gaseous YH(NMe2)2⁻, doublet, anion of: bis(dimethylamido)hydridoyttrium
functional: ωB97X-D3(BJ)
centre-to-ligand Y–H distance: 2.072 Å
centre-to-ligand Y–N distance: 2.176 Å
smallest H–Y–N valence angle: 108 degrees
max. bond angle H-Y-N: 110 degrees
∠N–Y–N: 106 degrees